MgHgSe2 (space group I-42d) | HSE06 hybrid DFT | theoretical least direct gap: 1.69 eV | theoretical band gap with spin-orbit coupling: 1.58 eV
Cu6MoO8 (space group Pm-3) | HSE06 hybrid DFT | theoretical least direct gap: 2.66 eV | density: 6.22 g/cm³ | energy above competing phases: 167 meV/atom
orthorhombic MgP₂ (space group Pna2₁, no. 33) | r2SCAN meta-GGA | theoretical least direct gap: 1.79 eV
tetragonal AgZn₂InPo₄ (space group I-42m, no. 121) | HSE06 hybrid DFT | theoretical least direct gap: 0.08 eV